First-principles data

[r2SCAN+U] triclinic CuAm2(SO4)2(TeO3)2 [P-1]: energy of formation = -1.92 eV per atom
[r²SCAN] orthorhombic Y4Sc5 [Fmmm]: theoretical band gap = 0.00 eV
[r²SCAN] rhombohedral Zn2(BO3)Br [R-3c]: mean Bader charge (Zn) = 1.32 e, mean Bader charge (B) = 2.42 e, mean Bader charge (O) = -1.48 e, mean Bader charge (Br) = -0.61 e
[r²SCAN] tetragonal BaAuZn2Sn [I4mm]: resistivity times mean free path along worst axis = 18.6 ×10⁻¹⁶ Ω m²
[r2SCAN+rVV10] hexagonal CaIn2Bi2 [P6_3/mmc]: states at Fermi level with spin-orbit coupling = 0.10 per eV per atom
[r2SCAN+rVV10] monoclinic Ca2AcPaP4 [P2/m]: energy of formation = -1.47 eV per atom
[r²SCAN] orthorhombic Mg8In2Ga3 [Cmmm]: electrons per atom (filled shells, Ga 4p) = 3.2, band centre from the Fermi level (filled shells, Ga 4p) = -2.35 eV
[r²SCAN] orthorhombic YScZr2N4 [Imma]: nearest neighbours (Zr–N) = 2.26 Å, nearest neighbours (Sc–N) = 2.32 Å, nearest neighbours (Y–N) = 2.37 Å